First-principles data

tetragonal intermetallic Sc$_{3}$Pd$_{2}$ (P4/mbm), (100) surface, film thickness 10.9 Å | BLYP (remark: doubtful: it includes the strain energy of another functional's geometry) | surface energy 1.23 J/m2
tetragonal intermetallic Fe$_{3}$Al$_{5}$ (P4/mmm), (110) surface, film thickness 4.1 Å | r²SCAN | surface energy 1.51 J/m2